DFT results

At the r²SCAN level, Ag₄Pb₂HfSnSe₈ in C2, no. 5 (remark: doubtful: it includes the strain energy of another functional's geometry) shows an excess enthalpy over a mechanical mixture of I4̄ Ag₂PbSnSe₄ and I4̄ Ag₂PbHfSe₄ of -1.399 meV per atom.